{"formula": "gas-phase dissociative electron attachment e⁻ + NiCp(allyl) → Ni(allyl) + Cp⁻", "xc": "ωB97M-V//ωB97X-D3(BJ)", "remark": "not checked against measurements", "thermodynamic energy threshold E_thr at 0 K [eV]": 1.96}
{"formula": "gas-phase dissociative electron attachment e⁻ + SiCl3(NHtBu) → SiCl2(NHtBu) + Cl⁻", "xc": "PBE0-D3(BJ)//ωB97X-D3(BJ)", "remark": "not checked against measurements", "thermodynamic energy threshold E_thr at 0 K [eV]": 1.11}
{"formula": "gas-phase ion-pair formation e⁻ + SnHMe3 → SnHMe2⁺ + CH3⁻ + e⁻", "xc": "CCSD(T)//ωB97X-D3(BJ)", "remark": "not checked against measurements", "thermodynamic energy threshold E_thr at 0 K [eV]": 9.64}
{"formula": "gas-phase dissociative ionization e⁻ + Mg(OH)(OEt) → Mg(OEt) + OH⁺ + 2 e⁻", "xc": "r2SCAN-D4//ωB97X-D3(BJ)", "remark": "not checked against measurements", "thermodynamic energy threshold E_thr at 0 K [eV]": 17.42}
{"formula": "dipolar dissociation (DD) channel e⁻ + AlClBr → Br⁻ + [AlCl]⁺ + e⁻ (gas phase)", "xc": "B2GP-PLYP-D3(BJ)//ωB97X-D3(BJ)", "remark": "not checked against measurements", "thermodynamic energy threshold E_thr at 0 K [eV]": 8.24}
{"formula": "the gas-phase dissociative electron attachment e⁻ + InCl2(SMe) → InCl2⁻ + SMe", "xc": "CCSD(T)//ωB97X-D3(BJ)", "remark": "not checked against measurements", "thermodynamic energy threshold E_thr at 0 K [eV]": -0.53}
{"formula": "gas-phase ion-pair formation e⁻ + MoCl(PMe3) → Mo(PMe3)⁺ + Cl⁻ + e⁻", "xc": "r2SCAN-D4//ωB97X-D3(BJ)", "remark": "not checked against measurements", "thermodynamic energy threshold E_thr at 0 K [eV]": 6.44}
{"formula": "reaction WBr4(g) + e⁻ → WBr3(g) + Br⁻(g)", "xc": "ωB97M-V//ωB97X-D3(BJ)", "remark": "not checked against measurements", "thermodynamic energy threshold E_thr at 0 K [eV]": -0.09}